First-principles data

When C on O's site next to Y on Zr's site in monoclinic ZrO2 (space group P21/c) (charge +2, spin 1/2, on the O site with 3 Zr at a mean 2.09 Å, about C1 symmetry, nucleus: Zr with 6 O at 2.04 to 2.32 Å and 1 C at 2.54 Å, 2.54 Å from the atom with the most spin) is calculated with PBEsol on HSE06 geometries (remark: the isotropic part is numerically unsure by about 3 MHz; the isotropic part lacks core polarization), the ⁹¹Zr isotropic hyperfine coupling constant is -38.6 MHz.